Computed values

| Compound | Space group | Functional | Mean Born dynamical charge on In [e] |
|---|---|---|---|
| Al1 In1 Mn1 S4 | I-4 | derived from Berry phases for the Born charges (r2SCAN) | 2.84 |